A substitutional strontium impurity at the rubidium site (Sr_{Rb}) (site 1 of 2) in Rb2InBiBr6 in R3 (on 1 of 6 sublattice sites) was studied in HSE06, where its net spin moment of the cell equals 1 μB and its largest spin moment on one atom equals 0.409 μB.
Within PBEsol, a substitutional zinc impurity at the nickel site (Zn_{Ni}) in Co2NiAg in P4/mmm (on 1 of 8 sublattice sites) (remark: doubtful) is found to have a net spin moment of the cell of 30.76 μB.
A substitutional silver impurity at the cadmium site (Ag_{Cd}) (site 1 of 3) in Cd3Zn2S4Te in C2 (on 1 of 9 sublattice sites) was studied in r2SCAN (remark: doubtful), where its net spin moment of the cell equals 0.500 μB and its largest spin moment on one atom equals 0.104 μB.
Within HSE03, a neutral Pd-on-Te antisite in PdCr2Te4 in I41/amd (28-atom cell) is found to have a net spin moment of the cell of 25.28 μB and a largest spin moment on one atom of 3.458 μB.